## ZnSiO3 in Ibam, No. 72, Ga_Si defect, 1 in 8
DFT-LDA results
remark: doubtful: it includes the strain energy of another functional's geometry
ΔE_sub: 5.67 eV

## mitrofanovite Pt3Te4, Al_Pt defect (next to 3 Pt and 3 Te), 1 in 12
DFT-LDA results
remark: doubtful: it includes the strain energy of another functional's geometry
ΔE_sub: 0.32 eV

## Sr2MgIr4Sb3 in C222, No. 21, Pd_Ir defect (site 1 of 3), 1 in 12
GGA-PBEsol results
ΔE_sub: -0.60 eV

## Nb2CuAl3 in R-3m, No. 166, Pb_Al defect, 1 in 12
HSE results
remark: doubtful: it includes the strain energy of another functional's geometry
ΔE_sub: 2.60 eV

## rock-salt InN in Fm-3m, Bi substituting for In, 1 in 16
AM05 results
ΔE_sub: 1.31 eV

## LiLa2FeO6 in R-3, No. 148, Ru_Fe defect, 1 in 4
r2SCAN+rVV10 results
remark: not the ground state
ΔE_sub: 0.93 eV

## Mg2Ag5Cu in Pbam, No. 55, Au_Mg defect, 1 in 8
optB86b-vdW results
remark: doubtful: it includes the strain energy of another functional's geometry
ΔE_sub: 0.39 eV

## Pb2SeTe in R3m, No. 160, Sb_Se defect, 1 in 7
r²SCAN results
ΔE_sub: 1.85 eV

## Rb2KTlBr4 in P2/m, No. 10, Cl_Br defect (next to 2 K, 3 Rb and 1 Tl), 1 in 16
MACE-MPA-0 (machine-learned potential) results
ΔE_sub: -0.29 eV

## rock-salt TiN in Fm-3m, Al substituting for Ti, 1 in 16
r²SCAN results
ΔE_sub: 1.49 eV

## NiAl8 in I4/mmm, No. 139, Ga_Al defect (next to 11 Al and 1 Ni), 1 in 24
PET-MAD-S 1.6 (machine-learned potential) results
ΔE_sub: 0.22 eV

## α-KTe, Sr_K defect (site 1 of 2), 1 in 18
HSE results
remark: doubtful
ΔE_sub: -1.50 eV

## Na2TlSbI6 in R3, Pb substituting for Na (site 1 of 2), 1 in 8
SevenNet-0 (machine-learned potential) results
ΔE_sub: 1.14 eV

## rock-salt MgSe in Fm-3m, Bi substituting for Mg, 1 in 16
r2SCAN+D3(BJ) results
ΔE_sub: 4.51 eV

## FeCo6P4 in P-6m2, No. 187, Pt_Co defect (4-fold site), 1 in 18
r2SCAN+rVV10 results
remark: not the ground state; doubtful: it includes the strain energy of another functional's geometry
ΔE_sub: 0.64 eV

## MnFeSi4 in P4/mmm, Pb substituting for Si (next to 4 Mn and 1 Si), 1 in 36
r2SCAN+rVV10 results
remark: doubtful: it includes the strain energy of another functional's geometry
ΔE_sub: 2.83 eV